Computed values

r2SCAN run on low-density non-crystalline InGaZnO4 (mass density 5.24 g/cm³), Ga atom (neighbours O at 1.80, 1.82 and 1.90 Å; nearest metal Ga at 2.95 Å; 1.76 Å from the defect) with the most spin in its sphere at an O vacancy (charge +1; the missing O was bonded to 2 Ga and 1 Zn; nearest metals Ga at 1.8 Å, Ga at 1.8 Å, Zn at 2.2 Å, Ga at 3.2 Å and In at 3.4 Å) (remark: not checked against measurements; a learned potential made the glass; this method's Ga and In couplings were 30 to 70% too small in two measured radicals; the isotropic part lacks core polarization; this form is never the stable one in HSE06) finished: isotropic ⁶⁹Ga hyperfine coupling = 850 MHz, principal ⁶⁹Ga hyperfine value (smallest in size) = 800 MHz, principal ⁶⁹Ga hyperfine value (middle in size) = 807 MHz, principal ⁶⁹Ga hyperfine value (largest in size) = 944 MHz